Computed values

Ir substituting for Ni at the NiSi0.5Ge0.5(010)/Si0.5Ge0.5(001) interface, 1.62×10¹⁴ per cm²; r²SCAN (remark: an idealized interface; this method failed its lab check); bulk-to-interface segregation energy ΔE_seg (NiSi0.5Ge0.5 bulk reference): -0.32 eV
Ag3Sn (001) on Cu2CdGeTe4 (001); r2SCAN+rVV10; minimum atom–atom distance between film and substrate: 2.60 angstrom; interface dipole Δ: -0.06 eV